DFT results

[HSE06 hybrid DFT] CuNi₄Pt₅ (110) surface (space group P4/mmm), 5.7 Å thick: net spin moment = 0.70 μB per atom
[DFT (PBEsol)] Cs₃As₂Cl₉ (space group P-3m1), barium-on-cesium substitution (site 2 of 2), site fraction 1/6: energy of substitution = -0.62 eV
[DFT (PBEsol)] corundum-type In₂S₃, ruthenium-on-indium substitution, site fraction 1/12: net μ_spin per cell = 0.996 μ_B, largest single-site spin moment (m_max) = 0.583 μ_B
[r²SCAN+rVV10] CrCdRbCl₆ (space group P312), titanium-on-chromium substitution, site fraction 1/6 (remark: doubtful): calculated largest energy gap near the Fermi level = 1.965 eV
[r2SCAN meta-GGA] SrAu2AgGe (space group Imm2): V/N = 22.2 Å³/atom
[r²SCAN+D3(BJ)] CuAu-ordered CuAlSe2 (space group P-4m2), Zn substituting for Cu, 1 in 8 (remark: doubtful): net μ_spin per cell = 0.926 μ_B
[DFT (PBEsol)] Cr₂W₆V₃ (space group C2/m): N(E) within ~0.4 eV of EF = 0.550 states/eV per atom, modulus of rigidity (Hill average) = 121.0 GPa, isotropic Young's modulus in the Voigt–Reuss–Hill (VRH) scheme = 317.3 GPa, ν_VRH = 0.311, speed of sound (longitudinal, polycrystalline) = 5.521 km s⁻¹, transverse wave speed cT in a polycrystalline solid = 2.892 km s⁻¹
[r²SCAN+rVV10] scheelite-type MoCaO₄, iron-on-calcium substitution, site fraction 1/4: calculated energy gap between occupied and unoccupied states = 0.750 eV